With DFT (r2SCAN), we obtain for the neutral point defect v$_{\mathrm{Pd}}$ in Pt$_{12}$Pd$_5$Sr$_7$ [P$\bar{4}$3m] a change in net magnetic moment per vacancy of 0.00 Bohr magnetons.
With DFT (r2SCAN), we obtain for the neutral point defect v$_{\mathrm{O}}$ in Al$_{16}$Nd$_{15}$O$_{48}$ [R32] (remark: 4f moments left out) a change in net magnetic moment per vacancy of -2.72 Bohr magnetons.
With r2SCAN+U, we obtain for a neutral Ni vacancy in CaNiO2 [R-3m] a change in net magnetic moment per vacancy of 4 Bohr magnetons.
With DFT (r2SCAN), we obtain for a neutral La vacancy in La3Au8Ga3 [C2/m] a change in net magnetic moment per vacancy of 0.00 Bohr magnetons.
Calculations on the neutral point defect v$_{\mathrm{Ag}}$ in AgCuBa$_2$As$_2$ [Pmma] with r2SCAN+rVV10 yield a change in net magnetic moment per vacancy of 0.00 Bohr magnetons.
With hybrid DFT (HSE06), we obtain for the neutral point defect v$_{\mathrm{O}}$ in cubic barium zirconium oxide [Pm$\bar{3}$m] a change in net magnetic moment per vacancy of 0.00 Bohr magnetons.
With DFT (r2SCAN), we obtain for the neutral point defect v$_{\mathrm{O}}$ in titanium pyroarsenate [C2/c] a change in net magnetic moment per vacancy of 0.00 Bohr magnetons.
Calculations on a neutral Ir vacancy in PaIrSn [F-43m] with DFT (r2SCAN) yield a change in net magnetic moment per vacancy of 0.00 Bohr magnetons.